First-principles data

crystal, system, theory, Bader net atomic charge (NAC) of Hf [e], total ligand charge from Bader analysis [e], outward displacement of the Hf atom [angstrom], smallest bond length linking the hafnium atom to the surface [angstrom], "remaining surface coordination of the Hf atom, ligands excluded"
clean (-111) facet of m-HfO2, "top Hf atom (originally bonded to 6 O) carrying 1 Me2amd (the surface has 1 H on its O atoms; Me2amd = N,N'-dimethylacetamidinate), periodic surface cell, 1.31 nm² in area", r2SCAN+rVV10, 2.74, -0.63, 0.07, 2.11, 6